Simulation summary

SrAl₁₂O₁₉ (strontium hexaaluminate) (space group P6₃/mmc, No. 194) | DD-r2SCANH with spin-orbit coupling | DD-r²SCANH Eg(min. direct) − Eg(fundamental) 0.00 eV
InScO₃ (space group R3̄, No. 148) | HSE06 with spin-orbit coupling where it matters, over all directions | CBM effective mass 0.46 m_e
Mo₄Ba₅SbO₈F₂₁ (space group P1, No. 1) | DFT (r2SCAN) | ρ_calc 4.87 g/cm³ | decomposition energy ΔEd (compound minus competing phases) 12 meV atom⁻¹ | cohesive energy of the solid 5.11 eV/atom
Pd₃Ni₂Fe (space group Cmmm, No. 65) | DFT (r2SCAN) | net spin moment 1.01 μ_B/atom
La₄Si₄O₁₃ (space group P1̄, No. 2) | DFT (r2SCAN) | formation energy from the elements -3.40 eV/atom
Mo₃OS₅ (space group Cm, No. 8) | DFT (r2SCAN) | average volume per atom 18.2 Å3/atom
Be₂Zn₂MgTe₅ (space group I4̄m2, No. 119) | DFT (r2SCAN) | bulk modulus B 50 GPa
ScAsO₃ (space group P6₃22, No. 182) | r2SCAN+rVV10 | ρ_calc 3.86 g/cm³ | decomposition energy ΔEd (compound minus competing phases) 60 meV atom⁻¹ | cohesive energy of the solid 5.72 eV/atom
Hf₅Ge₃B(101̄0) surface (space group P6₃/mcm, No. 193) | DFT (r2SCAN) | E_surf 1.73 J/m2
Mn₃N (space group Pmma, No. 51) | DFT (r2SCAN) | highest magnetic moment on any atom 3.95 Bohr magnetons | saturation magnetic polarisation Js 0.04 T | magnitude of the spin polarization at the Fermi level 15 %
RbInO2 (space group Pbca) | DFT (r2SCAN) | ρ_calc 4.96 g/cm³ | decomposition energy ΔEd (compound minus competing phases) 56 meV atom⁻¹ | cohesive energy of the solid 3.89 eV/atom
TaRhO₄ (space group P2/c, No. 13) | HSEsol | average volume per atom 10.8 Å3/atom
ZnI₂ (zinc iodide) (space group P3̄m1, No. 164), substitutional Te on the I site | the study of a defect in HSE06 (on r2SCAN+rVV10's structures) | donor level below the CBM (HSE06) 1.61 eV | defect acceptor ionization energy EA − EV calculated with HSE06 1.26 eV | deepest defect level from the nearest band edge (HSE06) 1.26 eV
FrLi3Al8Sb4Te8 (space group I-4m2) | r2SCAN+D4 | average volume per atom 30.7 Å3/atom
Sc₂SrS₄ (space group Cmcm, No. 63) | r2SCAN+rVV10 | ρ_calc 3.37 g/cm³ | decomposition energy ΔEd (compound minus competing phases) 27 meV atom⁻¹ | cohesive energy of the solid 5.55 eV/atom
Ca2(C2)(CN2) (space group C2/m) | DFT-PBEsol | theoretical energy gap 3.11 eV
Be₁₀Cd₉PbTe₂₀(100) surface (space group I4̄, No. 82) | r2SCAN+rVV10 | E_surf 0.63 J/m2
Na4(BH4)3Br (space group P2/c) | hybrid DFT (HSE06) | theoretical Eg^dir 7.08 eV
Ni₂Co₂Fe (space group I4/mmm, No. 139) | DFT (r2SCAN) | bulk modulus B 208 GPa
Sr2TeSe5 (space group Cmm2) | DFT (r2SCAN) | theoretical energy gap 1.27 eV
VFe₂Si (space group P4₂/mmc, No. 131), neutral Fe vacancy, Fe-rich | DFT (r2SCAN) | defect formation energy 2.01 eV
Cu₆Si(0001) surface (space group R3̄m, No. 166) | DFT (r2SCAN) | E_surf 1.62 J/m2
Zn₂O₂H₂ (space group Cmc2₁, No. 36) | an optimally tuned hybrid (PBE-based) | tuned short-range exact-exchange admixture 43.3 % | Wannier function spread (tuning orbital) 1.61 Å²
In₂Ta₇C₆ (space group P3̄m1, No. 164) | DFT (r2SCAN) | average volume per atom 13.1 Å3/atom
Hf19C12Te5 (space group P-62m) | DFT (r2SCAN) | bulk modulus B 164 GPa
V₄Mg₂KSi₈O₂₄(001) surface (space group P2/m, No. 10) | DFT (r2SCAN) | workfunction 2.94 eV
AlGeTe (space group P3̄m1, No. 164) | r2SCAN+rVV10 | surface V_Te formation energy 3.21 eV
AlSr₃LiSb₂Se₂ (space group P2₁/c, No. 14), neutral Se vacancy | DFT (r2SCAN) | change in net magnetic moment per vacancy 0.00 Bohr magnetons
ordered Ga₁.₅Al₀.₅O₃ (space group P2/c, No. 13) | hybrid DFT (HSE06) | net spin moment 0.00 μ_B/atom
Ru4Zn2Si3 (space group P4/mmm) | DFT (r2SCAN) (remark: the magnetic order is undecided) | highest magnetic moment on any atom 0.20 Bohr magnetons | saturation magnetic polarisation Js 0.02 T | magnitude of the spin polarization at the Fermi level 17 % | energy by which FM order is favored over the best competing order 0.0 meV per magnetic atom
Ag₄CsSb₂ (space group R3̄m, No. 166) | r2SCAN+rVV10 | formation energy from the elements -0.17 eV/atom
BeBa₂SiO₂N₂(100) surface (space group Cmc2₁, No. 36) | band alignment in G0W0 (on r2SCAN's bands) | ionization energy (G0W0) 4.78 eV | EA (G0W0) 0.36 eV